Computed values

- MnAl2S2Se2 (space group P1): PET-OMat-S (machine-learned potential) ΔEf -0.86 eV per atom
- cubic IrSb₂ (space group Fm-3m, cubic): MACE-MPA-0 (machine-learned potential) ΔEf -0.20 eV per atom
- Zr3TaN (space group Pm-3m): r2SCAN+SOC ΔEf -0.74 eV per atom
- monoclinic InAgSeTe (space group Cc, monoclinic): MACE-MPA-0+D3(BJ) (machine-learned potential) ΔEf -0.29 eV per atom
- rhombohedral AlTlPAs (space group R3m, rhombohedral): MACE-MPA-0+D3(BJ) (machine-learned potential) ΔEf -0.08 eV per atom
- rhombohedral TaRbN₂ (space group R-3m, rhombohedral): SevenNet-0 (machine-learned potential) ΔEf -0.75 eV per atom
- beta-V₂N: r2SCAN ΔEf -1.10 eV per atom [experiment: formation enthalpy = -264.5 kJ/mol (298 K)]
- trigonal ordered Mg₀.₅Cd₀.₅S₀.₂₅Se₀.₇₅ (space group P3m1, trigonal): PET-OMat-S+D3(BJ) (machine-learned potential) ΔEf -0.93 eV per atom
- trigonal Nb₂V₂CN (space group P3m1, trigonal): RPA@r2SCAN ΔEf -0.67 eV per atom
- orthorhombic Ba₂As₂O₇ (space group Imma, orthorhombic): r2SCAN+D3(BJ) (remark: doubtful: it includes the strain energy of another functional's geometry) ΔEf -1.97 eV per atom
- TiNi4Pt (space group F-43m): SevenNet-l3i5 (machine-learned potential) ΔEf -0.44 eV per atom
- Sc4AsSbBi2 (space group P2/m): rev-vdW-DF2 (remark: doubtful: it includes the strain energy of another functional's geometry) ΔEf -0.93 eV per atom
- tetragonal SnGaAuS₄ (space group I-4, tetragonal): PET-OMAD-S (machine-learned potential) ΔEf -0.38 eV per atom
- orthorhombic Mg₂PN₃ (space group Cmc2₁, orthorhombic): r2SCAN ΔEf -1.12 eV per atom
- orthorhombic AlCuTi (space group Imma, orthorhombic): HSE06 ΔEf -0.37 eV per atom
- trigonal Cd₆S₅Se (space group P-3m1, trigonal): r2SCAN+SOC ΔEf -0.73 eV per atom
- Sr2IBr3 (space group P-4m2): MACE-MPA-0 (machine-learned potential) ΔEf -2.16 eV per atom
- orthorhombic Mo₄W₃Ta (space group Pmmm, orthorhombic): MS0 ΔEf -0.09 eV per atom
- tetragonal AlMo₂Ti₃ (space group P4/mmm, tetragonal): HSE06 ΔEf -0.23 eV per atom
- tetragonal ordered Sc₃ZnAl₀.₅In₁.₅ (space group I4mm, tetragonal): LDA (remark: doubtful: it includes the strain energy of another functional's geometry) ΔEf -0.47 eV per atom
- tetragonal ZnPb₃Se₄ (space group P4/mmm, tetragonal): r2SCAN+SOC ΔEf -0.49 eV per atom
- Mg2PtZn (space group Fm-3m): PBEsol ΔEf -0.49 eV per atom
- rhombohedral NbBSe (space group R-3m, rhombohedral): RPA@r2SCAN ΔEf -0.90 eV per atom
- monoclinic Ga₃AgLa₂ (space group Cm, monoclinic): PBEsol ΔEf -0.61 eV per atom
- monoclinic LaAcNa₂Se₄ (space group P2/m, monoclinic): PBEsol ΔEf -1.71 eV per atom
- ZrGaSi2 (space group I4/mmm): PET-OMAD-S (machine-learned potential) ΔEf -0.45 eV per atom
- orthorhombic HfSi₂GeO₈ (space group Cmmm, orthorhombic): r2SCAN ΔEf -2.68 eV per atom
- monoclinic Bi₂AlScO₆ (space group Cm, monoclinic): r2SCAN+D3(BJ) ΔEf -2.40 eV per atom
- rhombohedral FeCN₂ (space group R-3m, rhombohedral): r2SCAN+rVV10 ΔEf -0.01 eV per atom
- monoclinic TlRbS₅ (space group Cm, monoclinic): LDA ΔEf -0.51 eV per atom
- monoclinic CsH₂As (space group C2, monoclinic): PBEsol ΔEf -0.26 eV per atom
- orthorhombic ordered BeS₀.₂Te₀.₈ (space group Imm2, orthorhombic): optB86b-vdW (remark: doubtful: it includes the strain energy of another functional's geometry) ΔEf -0.51 eV per atom